DFT results

According to MACE-MPA-0 (machine-learned potential), In3GaSbP3 in R3m has a B_0 of 60 GPa.

According to DFT-PBEsol, the (1 1 1) surface of K2MoCl6 (potassium hexachloromolybdate(IV)) in Fm-3m (thickness t = 22.5 Å) has a surface formation energy of 0.07 J m⁻².